According to r²SCAN, the (10-12) surface of Hf2TiN3 (P-3m1, trigonal) (slab: large) has an O adsorption energy (r2SCAN) of -1.73 eV. At the r²SCAN level, InHf3N2 (P63/mmc, hexagonal) shows an E_surf for the lowest-energy termination of the most easily formed face of 1.67 J m-2 and a work function Φ for the most stable facet and termination of 3.42 eV. According to r²SCAN, the (110) surface of Bi2Ir2O7 (Fd-3m, cubic) has a work function of 4.58 eV. According to r²SCAN, SrMnSi2 (Cmcm, orthorhombic) has a volume of 20.4 Å³ per atom. According to r2SCAN+rVV10, the (22-1) surface of TiGa15Bi8P8 (C2, monoclinic) has a surface energy of 0.70 J m-2. At the r²SCAN level, Ca2Rh2Zn (Immm, orthorhombic) shows a net spin moment of 0.00 μB per atom. At the r²SCAN level, Sc3Ir4Zn (P4/mmm) shows a ΔHf of -0.91 eV atom⁻¹. According to r²SCAN, Ti6AlC4 (Cmcm, orthorhombic) has a net spin moment of 0.00 μB per atom. According to r2SCAN+rVV10, the (10-10) surface of Ta7Ru6B8 (P6/m, hexagonal) has a surface energy of 3.66 J m-2. At the r²SCAN level, the (100) surface of CoGa4Al (I4/mcm, tetragonal) (no spin) shows a work function of 4.32 eV. At the r2SCAN+rVV10 level, Hf2N (P42/mnm, tetragonal) shows an elongation of the Wulff shape of 1.05, a flatness of the equilibrium crystal habit of 1, a proportion of the equilibrium particle surface occupied by the dominant facet type of 46.9 %, a mean specific surface energy of the Wulff polyhedron of 2.50 J m-2, a formation energy of a 5 nm nanoparticle of -1.104 eV atom⁻¹ and a sphericity of the Wulff shape of 0.95. According to r²SCAN, β-ZrSi (Cmcm) (no spin) has a ΔHf of -0.98 eV atom⁻¹. As measured, ZrSi (FeB type, Pnma) has a formation enthalpy of -37 kcal/mol (298 K). At the r²SCAN level, the (12-32) surface of Ti11RhB24 (R-3m, rhombohedral) shows a surface energy of 3.11 J m-2. According to r2SCAN+rVV10, Ra3Y4O9 (R-3, rhombohedral) has a volume of 17.3 Å³ per atom. According to HSE06+D3, Cu2SnSeS2 (Cmc21, orthorhombic) has a net spin moment of 0.00 μB per atom. At the r²SCAN level, SiO2 (I-42d, tetragonal) shows a shear modulus μ of 32 GPa and a Young modulus of 68 GPa. Measurements on SiO2 (amorphous) find a shear modulus of 30 GPa and a Young's modulus of 70 GPa (bulk).